Computed values

[DFT-PBEsol] hexagonal N₃TaW₂ (P-6m2), substitutional oxygen impurity at the nitrogen site (site 3 of 4), x_O = 5.56%: cell parameter a = 2.880 Å, lattice constant c = 17.34 Å, average distance from the dopant site to its 6 nearest neighbors = 2.327 Å, volumetric strain based on volume per atom = 0.882 %
[DFT-r2SCAN] monoclinic O₇SSi₂SnZr (Cm): cell parameter a = 9.220 Å, unit-cell parameter b = 6.679 Å, lattice constant c = 6.082 Å, ρ = 4.482 g/cm^3, mean distance to the closest neighbouring atom = 1.737 Å, mean bond length at the Zr site for 7-fold coordination = 2.218 Å
[DFT-PBEsol] orthorhombic Li₇Sn₂ (Cmmm), substitutional indium impurity at the tin site (next to 14 Li), site fraction 1/8: cell parameter a = 9.761 Å, unit-cell parameter b = 13.73 Å, lattice constant c = 4.650 Å, average distance from the dopant site to its 14 nearest neighbors = 3.015 Å, volumetric strain based on volume per atom = 0.433 %
[PBE+D3(BJ)] Hf2ZrSnS8 (P2/m), Ti substituting for Hf (site 2 of 2), 1 in 4: cell parameter a = 6.255 Å, unit-cell parameter b = 3.596 Å, lattice constant c = 11.47 Å, average distance from the dopant site to its 6 nearest neighbors = 2.462 Å, volumetric strain based on volume per atom = -2.051 %